Simulation summary

Formula & Symmetry & Case & Theory & Remark & Calculated band gap E$_g$ [eV] & lab value \\
\hline
wurtzite CuI & - & - & HSE06+D3(BJ) & - & 2.6 & CuI (F-43m): band gap = 2.95 eV (298 K) \\
Ge$_2$Si & Imm2, #44 & - & GW (G₀W₀@PBEsol) & - & 0.9 & - \\
AsSbSeTe$_2$ & R3m, #160 & - & HSE06@PBE & doubtful: the step to a band edge, which was taken from another method's bands, may not hold here & 0.2 & - \\
2H-ZnS & - & under uniaxial strain of -1.5% in the [1$\bar{1}$00] direction & LDA & - & 1.8 & unstrained ZnS (2H, P63mc): band gap = 3.91 eV (2 K, gap at Gamma) \\
CoPt$_3$Sn$_4$ & R3m, #160 & - & r²SCAN & - & 0.0 & - \\
Cr$_2$O$_3$S$_3$ & Cmm2, #35 & - & PBE+D3(BJ) & - & 0.0 & - \\
CdBi$_2$Sb$_2$Te$_7$ & P3m1, #156 & - & HSE06@PBE & - & 0.4 & - \\
tetragonal perovskite SrZrO$_3$ & - & - & HSE & - & 5.3 & - \\
3C-SiC & F$\bar{4}$3m, #216 & - & GLLB-SC & - & 2.5 & band gap = 2.2 eV (3C, bulk) \\
Mo$_3$SnS$_5$Se$_3$ & P3m1, #156 & - & GFN1-xTB (tight binding) & doubtful: it relaxed to a cell whose proportions differ from the given one's by over 8% & 0.3 & - \\
ordered PbHf$_{0.5}$Ti$_{0.5}$O$_3$ & Fm$\bar{3}$m, #225 & (001) biaxial strain, ε$_∥$ = +2.25%, ε$_⊥$ = 0 & PBEsol0 & doubtful: the step to a band edge, which was taken from another method's bands, may not hold here & 4.5 & - \\
SbOBr & Pnma, #62 & - & PBE+D3(BJ) & - & 2.2 & - \\